## R-type WS2 homobilayer with AbA BcB stacking, at -1% biaxial strain, sites lettered from the bottom, anions in capitals
rev-vdW-DF2 with spin-orbit coupling results
remark: not checked against measurements
ΔEVB at K (two highest valence bands): 65 meV
interlayer electrostatic potential difference (top minus bottom, averaged over each layer's atoms): -55.8 mV